Relaxed structures from a DFT study of an O vacancy near the interface of SiO2 on the polar faces of Al0.25Ga0.75N

They can include metastable forms and reference structures, such as a clean host or a free molecule. Learned potentials proposed many of the starting structures, and made any amorphous part.

A periodic cell (Al20Ga59H6N75O72Si33, charge +1, net moment 1 μB), relaxed in r2SCAN:
265
Lattice="11.4786 0 0 -0.4415 11.4701 0 0.8757 -0.6175 24.9292" pbc="T T T"
N 8.511 7.163 0.518
N 2.326 8.824 0.456
N 4.655 11.061 0.573
N 9.44 4.143 0.677
N 6.272 4.886 0.74
N 3.33 5.706 0.712
N 0.19 6.43 0.707
N 5.443 7.938 0.682
N 1.072 3.383 0.845
N 10.78 9.55 0.849
N 1.912 0.412 0.88
N 10.413 1.12 0.925
N 7.265 1.899 0.857
N 4.172 2.686 0.94
N 7.817 10.336 0.858
Ga 10.328 7.7 1.234
Ga 4.124 9.302 1.211
Ga 6.819 0.085 1.344
Ga 3.781 0.841 1.3
Ga 11.191 4.685 1.337
Ga 8.066 5.385 1.253
Ga 1.955 7.019 1.262
Ga 7.246 8.521 1.308
Al 1.082 10.058 1.275
Ga 9.055 2.38 1.4
Ga 2.827 3.962 1.415
Al 5.056 6.17 1.364
Al 9.525 10.848 1.442
Al 0.63 1.65 1.462
Ga 5.948 3.161 1.486
N 8.097 5.432 3.237
N 2.031 7.006 3.246
N 10.338 7.713 3.215
N 4.164 9.223 3.215
N 1.157 9.975 3.196
N 6.831 0.084 3.299
N 3.782 0.847 3.277
N 0.681 1.638 3.326
N 9.036 2.394 3.347
N 11.229 4.679 3.285
N 5.067 6.21 3.268
N 7.22 8.478 3.256
N 9.509 10.789 3.315
N 5.969 3.193 3.398
N 2.867 3.987 3.352
Al 5.484 7.981 3.848
Ga 2.008 0.319 3.863
Ga 10.384 1.117 3.933
Ga 4.184 2.643 3.93
Ga 1.094 3.428 3.942
Ga 9.455 4.197 3.92
Al 6.383 4.961 3.901
Al 3.321 5.741 3.888
Ga 0.231 6.471 3.862
Ga 8.579 7.206 3.872
Al 2.442 8.754 3.867
Ga 10.846 9.494 3.861
Ga 7.725 10.271 3.898
Ga 4.63 11.016 3.905
Ga 7.272 1.869 3.955
N 2.017 0.329 5.814
N 6.414 4.947 5.797
N 3.308 5.752 5.79
N 0.279 6.44 5.841
N 8.614 7.219 5.828
N 5.5 8.015 5.762
N 2.487 8.733 5.795
N 10.861 9.506 5.82
N 10.4 1.104 5.877
N 7.278 1.832 5.896
N 4.2 2.638 5.875
N 1.078 3.437 5.879
N 9.527 4.197 5.874
N 7.714 10.304 5.86
N 4.678 11.004 5.877
Al 6.852 0.079 6.448
Ga 2.874 3.955 6.429
Al 11.267 4.694 6.443
Ga 5.095 6.219 6.449
Al 2.018 6.986 6.412
Ga 10.396 7.722 6.428
Ga 7.277 8.492 6.439
Al 4.224 9.245 6.425
Ga 1.155 10.021 6.449
Ga 9.519 10.772 6.445
Ga 3.773 0.834 6.465
Ga 0.708 1.612 6.458
Ga 9.06 2.388 6.457
Ga 5.983 3.169 6.479
Ga 8.162 5.441 6.501
N 6.873 0.094 8.344
N 11.277 4.675 8.334
N 2.046 6.981 8.326
N 4.297 9.217 8.339
N 3.753 0.877 8.429
N 0.761 1.576 8.412
N 9.07 2.366 8.396
N 2.93 3.922 8.364
N 5.171 6.192 8.423
N 10.394 7.741 8.376
N 7.28 8.461 8.399
N 1.19 10.083 8.427
N 9.546 10.761 8.413
N 5.972 3.191 8.45
N 8.135 5.408 8.468
Ga 10.435 1.119 8.947
Al 4.213 2.663 8.93
Ga 0.25 6.466 8.937
Ga 7.735 10.262 8.949
Ga 7.299 1.868 9.03
Ga 1.155 3.411 8.975
Ga 9.524 4.145 9.024
Ga 3.387 5.691 9.002
Al 5.569 7.943 9.009
Ga 2.515 8.771 8.964
Ga 10.913 9.49 9.018
Ga 4.671 11.048 8.966
Al 2.047 0.356 9.075
Al 6.413 4.922 9.12
Ga 8.641 7.204 9.05
N 4.187 2.701 10.775
N 10.45 1.121 10.896
N 1.139 3.38 10.896
N 0.309 6.519 10.873
N 5.58 7.946 10.898
N 2.57 8.735 10.945
N 7.795 10.258 10.921
N 4.668 11.037 10.926
N 7.344 1.836 11.018
N 9.557 4.044 10.962
N 3.336 5.741 10.982
N 8.693 7.171 10.999
N 10.95 9.522 11.011
N 2.047 0.394 11.063
N 6.411 4.888 11.117
Al 2.037 6.997 11.221
Ga 9.581 10.792 11.217
Ga 3.888 0.959 11.478
Al 0.687 1.671 11.545
Ga 11.343 4.697 11.472
Ga 7.364 8.436 11.543
Al 4.32 9.243 11.459
Ga 6.885 0.04 11.623
Al 9.099 2.293 11.559
Ga 5.908 3.037 11.575
Ga 2.878 3.922 11.612
Ga 8.261 5.357 11.629
Ga 10.454 7.722 11.727
Ga 1.26 10.018 11.692
Ga 5.081 6.225 11.787
O 5.137 1.892 13.054
H 2.915 3.873 13.132
O 4.753 9.358 13.127
O 11.806 1.888 13.233
O 11.465 5.175 13.234
O 9.155 1.862 13.282
H 10.466 7.808 13.259
O 8.749 5.187 13.381
O 7.378 8.782 13.381
O 1.549 9.61 13.442
O 4.906 6.287 13.636
Si 6.148 9.692 13.793
Si 10.494 2.049 14.113
Si 10.154 5.191 14.131
Si 5.11 2.35 14.633
O 6.268 3.51 14.729
O 3.226 7.956 14.78
Si 2.442 9.384 14.756
O 10.308 3.645 14.885
O 3.415 10.691 14.941
Si 4.059 6.583 14.989
O 3.637 2.851 15.079
O 2.951 5.396 15.245
O 10.171 6.251 15.349
O 6.006 10.214 15.29
O 5.507 1.14 15.628
O 10.82 1.502 15.625
O 7.675 5.635 15.813
Si 4.695 11.053 15.844
O 1.16 3.488 15.939
Si 2.731 3.929 15.876
Si 7.004 4.159 16.025
O 1.573 9.363 16.093
Si 11.163 2.99 16.234
Si 8.908 6.591 16.312
O 4.958 6.684 16.391
O 8.586 8.184 16.41
O 8.088 3.11 16.619
O 10.663 9.796 16.797
O 5.857 4.357 17.145
Si 9.2 9.38 17.338
O 3.13 3.893 17.415
Si 0.663 9.426 17.381
O 4.427 10.638 17.358
O 8.181 10.636 17.512
O 10.466 3.262 17.641
Si 5.478 5.838 17.708
O 9.338 6.124 17.796
Si 8.875 2.999 18.043
O 0.704 7.977 18.131
O 1.201 10.588 18.398
O 6.819 6.353 18.509
O 8.733 1.54 18.679
Si 8.181 0.025 18.844
Si 3.057 4.667 18.818
O 4.335 5.673 18.839
Si 5.063 -0.368 18.897
O 1.724 5.581 18.937
O 9.526 8.897 18.855
O 6.604 0.054 19.042
Si 8.279 5.766 18.972
O 4.189 0.977 19.123
O 8.326 4.133 19.062
Si 1.222 7.064 19.37
O 4.214 9.829 19.819
Si 1.439 -0.371 19.935
O 3.131 3.463 19.883
O 2.482 7.808 20.051
O 1.884 1.17 20.194
Si 3.359 1.89 20.188
Si 9.662 9.835 20.185
O 8.37 10.802 20.171
O 8.793 6.406 20.349
O 10.916 10.853 20.265
O 11.466 6.832 20.401
Si 3.096 9.125 20.762
O 1.898 10.206 20.937
Si 10.049 7.102 21.108
O 9.792 8.694 21.305
O 4.258 1.912 21.53
O 5.806 -0.227 22.043
O 3.604 8.68 22.242
Si 5.231 1.169 22.576
O 10.06 6.457 22.611
O 6.136 8.643 23.135
O 5.38 4.214 23.202
O 6.43 1.948 23.349
O 11.494 4.276 23.26
O 2.776 4.689 23.339
O 1.561 7.3 23.259
O 10.234 1.899 23.374
O 8.799 4.08 23.379
O 7.39 6.243 23.413
O 1.578 0.86 23.492
O 4.673 6.624 23.542
Ga 6.033 10.389 23.487
O 8.226 -0.571 23.553
O 8.702 8.318 23.636
Si 2.708 8.362 23.577
O 10.357 10.326 23.607
O 4.157 0.611 23.733
Ga 7.035 3.718 23.717
Ga 1.21 5.555 23.679
Si 8.936 6.734 23.732
O 2 9.838 23.733
Si 10.235 3.447 23.786
Si 4.226 5.076 23.838
Si 6.149 7.248 23.833
Ga 11.311 0.571 23.874
Si 8.884 9.855 24.015
Si 2.737 -0.074 24.05
H 1.974 2.751 24.749
H 8.112 1.251 24.76
H 11.601 9.025 24.757
H 5.152 2.108 24.855

A periodic cell (Al20Ga59H6N75O72Si33, charge -1, net moment 1 μB), relaxed in r2SCAN:
265
Lattice="11.4786 0 0 -0.4415 11.4701 0 0.8757 -0.6175 24.9292" pbc="T T T"
N 8.518 7.186 0.516
N 2.329 8.849 0.453
N 4.663 11.086 0.575
N 9.448 4.166 0.676
N 6.278 4.91 0.737
N 3.336 5.73 0.718
N 0.196 6.451 0.712
N 5.45 7.963 0.686
N 7.275 1.923 0.85
N 1.082 3.407 0.845
N 10.793 9.577 0.846
N 1.923 0.434 0.877
N 10.423 1.142 0.919
N 4.184 2.709 0.936
N 7.829 10.36 0.853
Ga 10.337 7.725 1.242
Ga 4.132 9.328 1.222
Ga 6.83 0.111 1.349
Ga 3.792 0.867 1.314
Ga 11.2 4.707 1.348
Ga 8.074 5.409 1.262
Ga 1.96 7.043 1.273
Ga 7.257 8.544 1.315
Al 1.093 10.083 1.289
Ga 9.065 2.403 1.406
Ga 2.839 3.985 1.424
Al 5.065 6.194 1.372
Al 9.536 10.872 1.446
Al 0.64 1.673 1.464
Ga 5.96 3.185 1.491
N 8.113 5.463 3.238
N 2.046 7.036 3.248
N 10.352 7.742 3.213
N 4.181 9.252 3.217
N 1.175 10.004 3.196
N 6.848 0.114 3.292
N 3.8 0.876 3.28
N 0.699 1.667 3.321
N 9.053 2.423 3.343
N 11.246 4.708 3.286
N 5.083 6.24 3.269
N 7.236 8.507 3.255
N 9.526 10.818 3.309
N 5.987 3.222 3.396
N 2.884 4.016 3.352
Ga 2.025 0.348 3.882
Ga 10.403 1.145 3.944
Ga 4.202 2.674 3.945
Ga 9.472 4.225 3.934
Al 6.4 4.99 3.912
Al 3.337 5.771 3.901
Ga 0.243 6.503 3.88
Ga 8.596 7.24 3.893
Al 5.504 8.012 3.863
Al 2.459 8.784 3.882
Ga 10.862 9.523 3.875
Ga 7.742 10.301 3.91
Ga 4.652 11.047 3.922
Ga 7.291 1.896 3.969
Ga 1.11 3.455 3.954
N 2.042 0.36 5.817
N 6.437 4.981 5.796
N 3.329 5.785 5.793
N 0.299 6.479 5.843
N 8.639 7.263 5.837
N 5.528 8.051 5.767
N 2.51 8.767 5.797
N 10.884 9.538 5.812
N 10.427 1.139 5.868
N 7.302 1.861 5.897
N 4.223 2.673 5.876
N 1.1 3.471 5.879
N 9.551 4.234 5.874
N 7.739 10.339 5.851
N 4.711 11.036 5.879
Al 2.039 7.021 6.43
Al 4.249 9.279 6.442
Al 6.89 0.107 6.481
Ga 3.802 0.865 6.478
Ga 0.729 1.645 6.485
Ga 9.091 2.417 6.478
Ga 6.01 3.201 6.496
Ga 2.894 3.987 6.451
Al 11.293 4.732 6.459
Ga 8.186 5.481 6.515
Ga 5.119 6.255 6.465
Ga 10.423 7.768 6.47
Ga 7.306 8.542 6.478
Ga 1.168 10.053 6.479
Ga 9.543 10.805 6.464
N 11.314 4.72 8.336
N 2.069 7.017 8.328
N 4.326 9.253 8.341
N 6.929 0.123 8.367
N 3.803 0.911 8.42
N 0.801 1.61 8.414
N 9.107 2.403 8.393
N 6.003 3.23 8.45
N 2.956 3.956 8.375
N 5.198 6.236 8.424
N 10.43 7.796 8.403
N 7.318 8.523 8.424
N 1.206 10.115 8.431
N 9.578 10.798 8.384
N 8.161 5.455 8.461
Al 4.245 2.697 8.943
Ga 10.461 1.118 9.008
Ga 1.171 3.442 9.011
Ga 9.556 4.186 9.025
Ga 3.409 5.733 9.017
Ga 0.273 6.509 8.982
Al 5.607 7.99 9.029
Ga 2.536 8.811 8.976
Ga 4.723 11.083 8.988
Al 2.094 0.382 9.075
Ga 7.344 1.904 9.052
Al 6.443 4.963 9.127
Ga 8.675 7.252 9.073
Ga 10.903 9.577 9.126
Ga 7.828 10.322 9.066
N 4.226 2.735 10.779
N 10.5 1.176 10.875
N 1.169 3.417 10.932
N 9.58 4.125 10.932
N 0.345 6.546 10.913
N 5.618 7.983 10.909
N 2.61 8.768 10.935
N 4.729 11.067 10.932
N 2.133 0.403 11.015
N 7.39 1.884 11.027
N 3.362 5.781 10.98
N 8.727 7.221 11.002
N 7.902 10.318 11.008
N 6.43 4.928 11.101
N 10.961 9.597 11.057
Al 2.067 7.04 11.247
Ga 3.941 0.985 11.502
Al 0.743 1.658 11.508
Al 9.185 2.368 11.543
Ga 11.347 4.722 11.54
Al 4.352 9.279 11.459
Ga 6.963 0.066 11.631
Ga 5.953 3.068 11.564
Ga 2.911 3.956 11.616
Ga 8.286 5.412 11.63
Ga 7.419 8.503 11.558
Ga 10.491 7.798 11.749
Ga 1.27 10.049 11.687
Ga 5.109 6.258 11.786
Ga 9.674 10.909 11.887
O 5.118 1.829 13.036
H 2.993 3.929 13.131
O 4.732 9.364 13.142
O 0.521 1.529 13.207
O 9.322 2.041 13.235
O 11.371 5.145 13.299
H 10.484 7.851 13.275
O 8.659 5.22 13.376
O 7.345 8.727 13.413
O 1.577 9.527 13.414
O 4.856 6.246 13.629
Si 10.533 1.078 13.759
Si 6.141 9.677 13.799
Si 10.044 5.194 14.197
Si 5.077 2.292 14.615
O 6.256 3.427 14.704
O 3.2 7.895 14.834
Si 2.414 9.319 14.759
O 3.606 2.794 15.036
Si 4.008 6.496 14.989
O 3.373 10.627 14.977
O 10.068 3.93 15.2
O 2.884 5.317 15.223
O 10.007 6.495 15.208
O 5.982 10.171 15.309
O 10.672 1.349 15.381
O 5.456 1.088 15.629
O 1.062 3.289 15.702
Si 2.585 3.817 15.776
Si 4.666 11 15.846
Si 10.993 2.853 15.943
O 7.632 5.531 15.867
Si 6.993 4.033 16.026
O 1.487 9.318 16.067
Si 8.815 6.6 16.274
O 4.927 6.571 16.382
O 8.375 8.166 16.477
O 7.995 2.938 16.661
O 10.56 9.695 16.772
O 5.796 4.217 17.112
O 2.925 3.787 17.344
Si 9.092 9.334 17.348
Si 0.572 9.369 17.348
O 4.41 10.576 17.364
O 10.49 2.897 17.508
O 8.113 10.614 17.559
Si 5.447 5.697 17.678
O 9.328 6.144 17.747
Si 8.932 2.856 17.99
O 0.662 7.936 18.128
O 1.089 10.544 18.371
O 6.787 6.179 18.515
Si 2.958 4.57 18.734
O 8.675 1.482 18.788
O 4.266 5.536 18.773
Si 5.014 -0.42 18.895
Si 8.12 -0.019 18.902
O 1.656 5.521 18.906
Si 8.305 5.677 18.913
O 9.469 8.862 18.862
O 8.473 4.062 18.993
O 6.541 0.005 19.103
O 4.124 0.918 19.098
Si 1.185 7.005 19.344
O 3.042 3.387 19.83
O 4.15 9.787 19.822
Si 1.362 -0.439 19.916
O 2.469 7.716 20.029
O 1.848 1.081 20.225
Si 3.305 1.832 20.163
Si 9.601 9.786 20.193
O 8.289 10.721 20.224
O 8.783 6.332 20.311
O 10.84 10.824 20.277
O 11.45 6.788 20.404
Si 3.036 9.052 20.738
O 1.798 10.087 20.898
Si 10.017 7.047 21.079
O 9.76 8.636 21.3
O 4.24 1.892 21.488
O 5.783 -0.23 22.052
O 3.571 8.64 22.22
Si 5.221 1.183 22.551
O 10.031 6.435 22.601
O 6.127 8.664 23.142
O 5.369 4.219 23.215
O 6.432 1.965 23.306
O 11.496 4.292 23.262
O 2.774 4.725 23.344
O 1.525 7.334 23.288
O 10.242 1.916 23.375
O 8.796 4.08 23.38
O 7.387 6.261 23.419
O 1.582 0.884 23.493
O 4.681 6.638 23.547
Ga 6.034 10.411 23.496
O 8.229 -0.554 23.551
O 8.705 8.337 23.635
Si 2.695 8.381 23.577
O 10.36 10.344 23.591
O 4.154 0.663 23.732
Ga 7.031 3.728 23.714
Ga 1.202 5.58 23.687
Si 8.935 6.752 23.732
O 2.026 9.874 23.711
Si 10.236 3.463 23.789
Si 4.225 5.098 23.849
Si 6.151 7.27 23.841
Ga 11.317 0.586 23.872
Si 8.889 9.874 24.012
Si 2.747 -0.043 24.052
H 1.984 2.778 24.749
H 8.128 1.274 24.754
H 11.616 9.046 24.754
H 5.151 2.126 24.851

A periodic cell (Al20Ga59H6N75O72Si33, charge +2), relaxed in r2SCAN:
265
Lattice="11.4786 0 0 -0.4415 11.4701 0 0.8757 -0.6175 24.9292" pbc="T T T"
N 2.36 8.845 0.424
N 8.545 7.183 0.517
N 4.689 11.085 0.549
N 9.473 4.162 0.657
N 6.306 4.908 0.714
N 3.363 5.73 0.686
N 0.222 6.45 0.683
N 5.481 7.962 0.656
N 7.298 1.923 0.835
N 1.107 3.406 0.82
N 10.816 9.574 0.825
N 1.949 0.434 0.86
N 10.446 1.142 0.906
N 4.209 2.71 0.915
N 7.852 10.364 0.85
Ga 8.099 5.403 1.226
Ga 1.988 7.041 1.224
Ga 10.364 7.723 1.204
Ga 4.157 9.324 1.172
Al 1.119 10.08 1.241
Ga 6.851 0.111 1.315
Ga 3.817 0.865 1.268
Ga 11.225 4.705 1.304
Al 5.09 6.194 1.33
Ga 7.279 8.547 1.281
Al 0.663 1.673 1.431
Ga 9.089 2.4 1.374
Ga 2.862 3.987 1.381
Al 9.562 10.872 1.419
Ga 5.983 3.186 1.458
N 8.131 5.454 3.216
N 5.101 6.235 3.242
N 2.064 7.03 3.218
N 10.373 7.74 3.189
N 7.253 8.506 3.238
N 4.198 9.25 3.191
N 1.188 10.002 3.169
N 6.864 0.111 3.277
N 3.814 0.872 3.252
N 0.714 1.663 3.301
N 9.07 2.416 3.329
N 2.9 4.011 3.326
N 11.264 4.702 3.258
N 9.544 10.814 3.297
N 6.002 3.216 3.38
Ga 2.04 0.344 3.829
Al 3.352 5.766 3.849
Ga 0.262 6.495 3.823
Ga 8.615 7.232 3.831
Al 5.516 8.008 3.811
Al 2.472 8.78 3.826
Ga 10.88 9.518 3.831
Ga 10.421 1.14 3.905
Ga 7.306 1.89 3.927
Ga 4.213 2.666 3.893
Ga 1.125 3.452 3.908
Ga 9.492 4.22 3.885
Al 6.416 4.986 3.865
Ga 7.759 10.301 3.865
Ga 4.664 11.044 3.87
N 5.532 8.043 5.738
N 2.048 0.359 5.79
N 4.226 2.66 5.848
N 9.566 4.223 5.845
N 6.447 4.974 5.772
N 3.337 5.777 5.763
N 0.306 6.466 5.81
N 8.652 7.247 5.793
N 2.511 8.764 5.76
N 10.889 9.533 5.798
N 7.747 10.339 5.841
N 10.438 1.129 5.86
N 7.314 1.853 5.883
N 1.107 3.461 5.854
N 4.713 11.039 5.854
Al 6.884 0.103 6.431
Ga 3.801 0.858 6.433
Ga 0.743 1.64 6.437
Ga 9.102 2.417 6.418
Ga 6.008 3.189 6.419
Ga 2.899 3.975 6.386
Al 11.303 4.722 6.413
Ga 8.207 5.47 6.448
Ga 5.123 6.245 6.393
Al 2.038 7.017 6.36
Ga 10.43 7.748 6.398
Ga 7.322 8.523 6.381
Al 4.246 9.282 6.366
Ga 1.179 10.054 6.413
Ga 9.552 10.8 6.417
N 2.955 3.941 8.332
N 11.318 4.706 8.315
N 2.059 7.015 8.276
N 7.329 8.495 8.347
N 4.311 9.261 8.279
N 6.902 0.115 8.367
N 3.78 0.899 8.417
N 0.796 1.606 8.406
N 9.114 2.402 8.365
N 5.995 3.21 8.4
N 8.184 5.437 8.421
N 5.198 6.222 8.407
N 10.423 7.769 8.355
N 1.208 10.12 8.395
N 9.575 10.791 8.406
Ga 10.47 1.149 8.927
Al 4.237 2.686 8.899
Ga 3.372 5.722 8.904
Ga 0.275 6.497 8.923
Al 5.605 8.015 8.887
Ga 2.53 8.803 8.905
Ga 7.787 10.268 8.921
Ga 4.671 11.063 8.932
Ga 7.345 1.928 8.956
Ga 1.183 3.441 8.965
Ga 9.57 4.179 8.997
Al 6.475 4.926 9.003
Ga 8.672 7.232 9.024
Ga 10.943 9.517 8.998
Al 2.074 0.378 9.066
N 4.207 2.729 10.748
N 5.616 8.033 10.765
N 10.48 1.158 10.879
N 1.178 3.423 10.899
N 9.593 4.085 10.937
N 3.342 5.787 10.933
N 0.338 6.556 10.87
N 2.584 8.782 10.854
N 7.382 1.91 10.977
N 6.466 4.897 11.031
N 8.702 7.211 10.97
N 10.967 9.549 10.995
N 7.818 10.281 10.977
N 4.694 11.045 10.963
N 2.084 0.409 11.082
Ga 5.151 6.261 11.225
Al 2.052 7.07 11.222
Ga 9.622 10.833 11.221
Ga 6.918 0.108 11.288
Ga 3.912 1 11.518
Al 0.721 1.703 11.537
Ga 11.371 4.738 11.484
Al 4.31 9.234 11.455
Al 9.149 2.342 11.556
Ga 5.913 3.065 11.552
Ga 2.913 3.952 11.607
Ga 8.314 5.402 11.613
Ga 7.361 8.449 11.589
Ga 10.466 7.754 11.723
Ga 1.282 10.013 11.69
O 5.126 1.929 13.021
H 3.031 3.978 13.133
O 4.516 8.957 13.112
O 11.843 1.938 13.216
O 11.412 5.234 13.242
O 9.202 1.887 13.269
H 10.397 7.844 13.253
O 8.711 5.133 13.372
O 7.118 8.442 13.379
O 1.529 9.309 13.368
Si 10.538 2.076 14.115
Si 5.696 8.529 14.131
Si 10.106 5.191 14.153
O 5.266 7.018 14.64
Si 5.128 2.219 14.658
Si 2.275 9.342 14.804
O 3.303 10.611 14.84
O 6.221 3.419 14.856
O 10.341 3.653 14.904
O 3.669 2.711 15.191
O 2.961 7.93 15.286
O 5.711 9.666 15.302
O 5.604 0.861 15.395
O 3.239 5.321 15.384
O 10.065 6.242 15.375
O 10.902 1.511 15.606
Si 4.002 6.747 15.647
Si 4.641 10.82 15.732
O 7.574 5.593 15.844
O 1.219 3.537 15.97
Si 2.834 3.859 15.991
O 1.247 9.636 15.981
Si 6.924 4.133 16.142
Si 11.223 2.992 16.25
Si 8.798 6.539 16.355
O 8.419 8.113 16.448
O 8.048 3.112 16.71
O 10.446 9.776 16.876
O 4.635 6.749 17.154
O 5.787 4.379 17.257
O 4.302 10.666 17.291
Si 8.993 9.317 17.386
Si 0.49 9.468 17.362
O 3.158 3.81 17.545
O 7.95 10.552 17.536
O 10.481 3.202 17.645
O 9.237 6.058 17.831
O 0.692 7.985 18.039
Si 8.898 2.926 18.087
Si 5.399 5.692 18.15
O 1.041 10.589 18.41
O 8.728 1.447 18.667
Si 4.908 -0.292 18.817
O 6.788 6.188 18.841
Si 8.025 -0.006 18.854
O 1.698 5.572 18.861
O 9.322 8.817 18.896
O 6.446 0.158 19.008
O 4.003 1.038 19.032
Si 2.941 4.531 18.973
Si 8.311 5.653 19.102
O 8.406 4.024 19.17
O 4.344 5.287 19.301
Si 1.241 7.078 19.282
O 4.043 9.96 19.802
O 2.582 7.743 19.892
O 2.712 3.318 19.99
Si 0.833 10.965 19.982
Si 3.209 1.799 20.236
Si 9.485 9.79 20.199
O 8.171 10.733 20.186
O 10.726 10.826 20.246
O 1.821 0.959 20.389
O 8.917 6.289 20.432
O 11.531 6.927 20.387
Si 3.019 9.078 20.696
O 1.644 9.918 20.906
Si 10.12 7.108 21.135
O 9.719 8.669 21.323
O 4.262 1.891 21.464
O 5.823 -0.215 22.023
O 3.591 8.655 22.16
Si 5.252 1.19 22.531
O 10.167 6.506 22.661
O 6.156 8.666 23.105
O 5.41 4.235 23.176
O 11.54 4.268 23.242
O 6.457 1.976 23.293
O 2.806 4.725 23.313
O 1.57 7.328 23.252
O 10.246 1.908 23.365
O 8.839 4.111 23.36
O 7.437 6.262 23.387
O 8.264 -0.551 23.538
O 1.606 0.885 23.489
O 4.714 6.648 23.518
Si 2.735 8.379 23.53
Ga 6.07 10.413 23.455
Ga 1.231 5.577 23.649
O 10.393 10.335 23.594
O 4.185 0.661 23.712
Ga 7.068 3.74 23.676
Si 8.983 6.75 23.729
O 8.714 8.332 23.658
O 2.067 9.871 23.698
Ga 11.338 0.585 23.848
Si 10.267 3.459 23.763
Si 4.258 5.104 23.807
Si 6.193 7.271 23.801
Si 2.777 -0.042 24.031
Si 8.917 9.873 24.004
H 8.15 1.277 24.737
H 2.006 2.772 24.723
H 11.632 9.048 24.732
H 5.187 2.13 24.829
